{"formula": "CuMnSr4O6", "sg": "No. 12", "xc": "DFT (PBEsol)", "bulk modulus [GPa]": 95}
{"formula": "GaAlP2", "sg": "R3m", "xc": "PET-OMAD-S (machine-learned potential)", "bulk modulus [GPa]": 74}
{"formula": "Al2CuNiZn2Ti2", "sg": "No. 115", "xc": "DFT (PBEsol)", "bulk modulus [GPa]": 140}
{"formula": "LuInB2O6", "sg": "R-3", "xc": "MACE-MPA-0 (machine-learned potential)", "bulk modulus [GPa]": 143}
{"formula": "Ag2CuC3N3Se2S", "sg": "No. 8", "xc": "DFT (PBEsol)", "bulk modulus [GPa]": 36}
{"formula": "AgZr6P2", "sg": "No. 189", "xc": "DFT (PBEsol)", "bulk modulus [GPa]": 134}
{"formula": "CaCu2Si", "sg": "P63/mmc", "xc": "HSE06 hybrid DFT", "bulk modulus [GPa]": 67}
{"formula": "Al2CuZnAg4", "sg": "No. 65", "xc": "DFT (PBEsol)", "bulk modulus [GPa]": 122}
{"formula": "ordered ZrZnAgIn0.5Al0.5", "sg": "No. 115", "xc": "DFT (PBEsol)", "bulk modulus [GPa]": 114}
{"formula": "YKSSe", "sg": "No. 160", "xc": "HISS", "bulk modulus [GPa]": 44}
{"formula": "ordered InP0.25As0.5Sb0.25", "sg": "No. 115", "xc": "DFT (PBEsol)", "bulk modulus [GPa]": 54}
{"formula": "ordered Sc0.5In0.25Ga0.25N", "sg": "No. 166", "xc": "PET-OMAD-S (machine-learned potential)", "bulk modulus [GPa]": 197}